Simulation summary

substitutionally Sb-doped Zn2SnO4 (P4122) (25% of Sn sites, 3.1×10²¹ cm⁻³) (periodic array of neutral dopants, at the undoped r2SCAN lattice, no spin-orbit coupling) was studied in TASK on r2SCAN geometries (remark: not checked against measurements), where its free-electron count per dopant equals 1.
Within r²SCAN, a near-interface O vacancy complexed with 2 H atoms at Al2O3/Ge(001) (0.4 Å into the amorphous Al2O3 from interface 1, the upper (001) face of Ge against Al2O3) (remark: one site in one model; the passivant doesn't stay bonded at the defect; not checked against measurements) is found to have a reaction energy ΔE for passivation with a reservoir of H2 molecules (Fermi level in the middle of the germanium band gap, negative when exothermic) of -1.16 eV.
Within PBEsol on r2SCAN+rVV10 geometries, a vacuum-separated ZrO2 (010) slab containing 6 cation planes and constructed from the non-centrosymmetric orthorhombic structure (space group Pca2_1) (polar axis c, with 1 × (O added as a peroxide) on each face per 27 Å² cell) (remark: not checked against measurements; the bare film is only metastable) is found to have a surface peroxide formation energy E_f per extra O atom (bare slab reference, O2 reservoir, negative if favorable) of 0.116 eV.
Within RPBE ΔSCF on r2SCAN+rVV10 geometries, a surface Ta atom (bonded to 3 N, and to 2 C and O of the adsorbate; level with the adsorbate-free surface's top heavy atom; one of 2 alike) beside reacted hexafluoroacetylacetone (enol) (split into C5HF6O2 (on Ta) and H (on Ta)) on bare θ-TaN(0001), ending in Ta (coverage 1.12 per nm²) (remark: its lab check passed, but had no case like this; the surface is metastable, as it has a lower form; other products may be lower) is found to have a Ta 4f7/2 binding energy shift relative to the substrate peak of -0.50 eV.
Within PBEsol ΔSCF on HSE06 geometries, a Si atom (bonded to 2 O at 1.58 to 1.64 Å and 2 N at 1.74 to 1.77 Å; bonded to the added O; 2.0 Å into the amorphous Si4O5N2 from the interface) at a Si dangling bond (backed by two N and one O) with added O (charge -1; 2.7 Å into the amorphous Si4O5N2 from the interface) in a stack of Si4O5N2/Si(001) interface (remark: atoms' shifts narrowly missed their lab check; one small model of the interface; the frozen core made Si's shifts 12% too large in test molecules; includes this model's interface dipole) is found to have a binding-energy shift of the Si 2p photoemission line from its mean position in the defect-free Si interior of 2.07 eV, a ΔE_init(Si 2p) relative to the mean binding energy inside the defect-free Si of 0.43 eV and a total minus initial-state Si 2p binding energy shift, both relative to the interior average of the defect-free Si of 1.64 eV.
Within LDA, aluminum and niobium co-doped HfO2, antipolar orthorhombic phase (Pbca), at 6.25% and 6.25% of cation sites, respectively (clamped to the polar phase's (001) plane at 0% biaxial strain, in its own lowest orientation, one quasi-random Hf28Al2Nb2O64 cell) (remark: not checked against measurements) is found to have an energy difference from the polar Pca2_1 film, E − E_film(Pca2_1) of 3.0 meV per formula unit.
Within r2SCAN on r2SCAN+rVV10 geometries, the reaction Si-C + CH3OH → Si-OCH3 + H-C of one molecule with one Si-C bond in amorphous SiBCN (hydrogen content 8 at.%, cell composition Si28B24N54C8H10) (at one 1.9 Å bond picked as typical, with the attacked Si bonded to 3 N and 1 C, and the leaving C to 2 B and 2 Si at angles of 99°, 107° and 119° to the bond) (remark: barely checked against measurements; the glass is a bond-switching model; other bonds change too; this glass's gap and easiest reactions may be those of defects; probably about 0.2 eV too low, to judge by coupled cluster on molecules; the highest of 2 saddles) is found to have a relative TS energy ΔE_TS (w.r.t. the gas-phase reactant and guest-free glass) of 6.53 eV.
Within RPBE//rev-vdW-DF2, RuF5* → RuF4* + F* on Ru/Si-terminated CsCl-type RuSi(110) with 10.3 H/nm² preadsorbed (0.97 nm² cell) (remark: the barrier may be far too high, as the path may not begin at the reactant's lowest pose; the layer rearranges into a higher form than its reference, and a lower one may exist; the barrier may be far too high, as the top wasn't joined to the reactant; no saddle, as the path falls straight to the products) is found to have a top of the proposed energy profile, with the gas-phase reactant as the zero of energy of -2.38 eV.
Within ωB97X-D3(BJ), gaseous Co(cyclo[C(CHCH3)CHCHCHCH])(EtCp) is found to have a molecular dipole moment of 0.95 D.
Within rev-vdW-DF2, the reaction Ni(EtCp)2* → Ni(cyclo[C(CHCH3)CHCHCHCH])(EtCp)* + H* on Al/Ni-terminated NiAl(110) precovered with 4.9 C2H5 per nm² (1.64 nm² cell) (remark: this method missed its lab check on clean surfaces' barriers) is found to have a forward activation barrier from the adsorbed reactant of 0.88 eV, a transition-state level on the energy profile, with the gas-phase reactant as zero of 0.04 eV and a difference in gas-referenced transition-state energy between the covered and clean surfaces (covered − clean) of 0.21 eV.
An ordered monolayer of the amine C8H19N (R-NH2 → RNH2*, R = octyl) on bare Pd(111) surface was studied in optB88-vdW on rev-vdW-DF2 geometries (remark: not checked against measurements; r2SCAN+rVV10's magnetism here may be an artefact; a small difference, which magnifies errors), where its grafting energy per additional molecule between grafting densities of 3.81 and 4.36 nm⁻² (negative = favourable) equals -1.0 eV and its grafting energy per additional molecule between grafting densities of 4.36 and 5.09 nm⁻² (negative = favourable) equals -1.2 eV.
Within ωB97M-V/SMD//B3LYP-D4 with no outer waters, the aqueous conversion of [Hf(C9H6NO)(OH)(H2O)5]²⁺ (dodecahedral, singlet, ligand bound by 1 phenolic O and 1 ring N) to [Hf(C9H7NO)(OH)2(H2O)4]²⁺ (capped trigonal prismatic, singlet, ligand bound by 1 phenolic O, protonated at ring N) (balanced by liquid water; ligand, in any protonation state: 8-hydroxyquinolinate) (remark: not checked against measurements) is found to have a standard Gibbs free energy change at 25 °C of 4.5 kJ mol⁻¹.